mBEEF predicts that Rb2WClI3Br2 (space group Cm) (remark: doubtful: the cell and its end members may not have kept one structure) has an excess enthalpy over a mechanical mixture of I4mm Rb2WClBr5 and I4mm Rb2WClI5 of -0.881 meV per atom.